First-principles data

- pristine TiN(100), C atom (in C4H10AlO; bonded to 3 H and Al) of the adsorbed product of the step AlMe2(OiPr) → AlMe(OiPr)* + Me*, coverage 0.86 × 10¹⁴ cm⁻²: r2SCAN ΔSCF on r2SCAN+rVV10 geometries (remark: its lab check passed, but had no case like this; the program warned about the relaxation's electronic state; the product may have lower forms; the hole is probably overscreened in this small cell) C 1s core-level binding energy (CLBE, Fermi-level reference, aligned to one measured peak) 284.81 eV
- pristine monoclinic HfO2(001), C atom (in C10H30N5Ta; bonded to 3 H and N; one of 10 alike) of reacted Ta(NMe2)5 (split into C8H24N4Ta (on Hf and O) and C2H6N (on Hf)), coverage 0.95 × 10¹⁴ cm⁻²: HSE06 ΔSCF on r2SCAN+rVV10 geometries (remark: its lab check passed, but had no case like this; the surface is metastable, as it has a lower form; includes a rearrangement of the slab; other products may be lower) C 1s binding energy (referenced to the vacuum level of the adsorbate-free surface, calibrated to one measured line) 290.60 eV
- hydroxylated α-Al2O3(0001) (15.3 bridging OH/nm²), C atom (in C4H10AlO3; bonded to 3 H and C) of the adsorbed product of the step O-AlEt2* + O3 → O-AlEt(CH2CH2-OOOH)* (earlier: AlEt3 monomer binds at O-H and loses Et as C2H6), coverage 0.73 × 10¹⁴ cm⁻²: r2SCAN ΔSCF on r2SCAN+rVV10 geometries (remark: its lab check passed, but had no case like this; the product may have lower forms) C 1s binding energy (referenced to the vacuum level of the adsorbate-free surface, calibrated to one measured line) 288.57 eV
- bare Mo(110), C atom (bonded to 3 H and C; C-C 1.52 Å) of intact adsorbed Ru(EtCp)2, coverage 0.89 per nm²: PBEsol ΔSCF on r2SCAN+rVV10 geometries (remark: its lab check passed, but had no case like this; partly dissociated, with a bond stretched by over 18%) C 1s core-level binding energy (CLBE, Fermi-level reference, aligned to one measured peak) 284.86 eV
- Ru(0001) surface with a monolayer of hydrogen adsorbed at fcc hollow sites, C atom (in a molecule with no bond to the surface; bonded to 3 H and Si; one of 2 alike) of intact adsorbed SiMe2(NMe2)2, coverage 0.99 × 10¹⁴ cm⁻²: PBEsol ΔSCF on r2SCAN+rVV10 geometries (remark: its lab check passed, but had no case like this; at best metastable, as a reacted form is lower; the hole is probably overscreened in this small cell; a charge-transfer final state, so the main line may lie higher) C 1s core-level binding energy (CLBE, Fermi-level reference, aligned to one measured peak) 284.65 eV
- clean Cu(100) surface, C atom (bonded to 3 C) of intact adsorbed Ru(EtCp)2, coverage 0.99 × 10¹⁴ cm⁻²: RPBE ΔSCF on r2SCAN+rVV10 geometries (remark: its lab check passed, but had no case like this; partly dissociated, with a bond stretched by over 18%) C 1s core-level binding energy (CLBE, Fermi-level reference, aligned to one measured peak) 284.50 eV
- amorphous SiO2 with 2.1 OSiMe3 and 2.1 OH per nm², C atom (in C6H10; bonded to 3 H and C; one of 2 alike) of reacted 3-hexyne (turned into C7H13 (with CH3 from the slab, on Si)), coverage 0.69 per nm²: r2SCAN ΔSCF on r2SCAN+rVV10 geometries (remark: its lab check passed, but had no case like this; one small patch, and a learned potential made the glass; the surface is metastable, as it has a lower form; other products may be lower) C 1s binding energy (referenced to the vacuum level of the adsorbate-free surface, calibrated to one measured line) 289.52 eV
- adsorbate-free cubic-phase TaN(100) with structural distortion, C atom (bonded to 2 H, N and C; one of 4 alike) of intact adsorbed SiH2(NEt2)2, coverage 0.65 × 10¹⁴ cm⁻²: PBEsol ΔSCF on r2SCAN+rVV10 geometries (remark: its lab check passed, but had no case like this; the thin slab distorts; the surface is metastable, as it has a lower form; the slab is probably too thin, so it may be 0.4 eV off; the hole is probably overscreened in this small cell) C 1s core-level binding energy (CLBE, Fermi-level reference, aligned to one measured peak) 286.67 eV
- pristine AlN(10-10), C atom (bonded to H, 2 C and N; one of 2 alike) of intact adsorbed SiH3(NiPr2), coverage 1.08 × 10¹⁴ cm⁻²: HSE06 ΔSCF on r2SCAN+rVV10 geometries (remark: its lab check passed, but had no case like this; at best metastable, as a reacted form is lower) C 1s binding energy (referenced to the vacuum level of the adsorbate-free surface, calibrated to one measured line) 291.47 eV
- pristine monoclinic ZrO2(-111), C atom (in C12H10Co2O6; bonded to O, C and 2 Co) of reacted dicobalt hexacarbonyl tert-butylacetylene (rearranged), coverage 0.75 × 10¹⁴ cm⁻²: PBEsol ΔSCF on r2SCAN+rVV10 geometries (remark: its lab check passed, but had no case like this; other products may be lower; less sure, as electrons probably drifted into a level that the hole pulls down) C 1s binding energy (referenced to the vacuum level of the adsorbate-free surface, calibrated to one measured line) 291.79 eV
- bare (010)-oriented β-Ga2O3 surface, C atom (in CH3AlCl; bonded to 3 H and Al) of reacted AlMe2Cl (split into CH3AlCl (on Ga and O) and CH3 (on Ga)), coverage 0.73 × 10¹⁴ cm⁻²: PBEsol ΔSCF on r2SCAN+rVV10 geometries (remark: its lab check passed, but had no case like this; the surface is metastable, as it has a lower form; other products may be lower) C 1s binding energy (referenced to the vacuum level of the adsorbate-free surface, calibrated to one measured line) 289.39 eV
- F/Si(100)-(2×1) (1 ML, one F per dimer atom), C atom (in C2H6N; bonded to 3 H and N; one of 2 alike) of reacted Ta(NMe2)5 (split into C8H24FN4Ta (with F from the slab, with no bond to the surface) and C2H6N (on Si)), coverage 0.85 × 10¹⁴ cm⁻²: r2SCAN ΔSCF on r2SCAN+rVV10 geometries (remark: its lab check passed, but had no case like this; other products may be lower) C 1s binding energy (referenced to the vacuum level of the adsorbate-free surface, calibrated to one measured line) 291.18 eV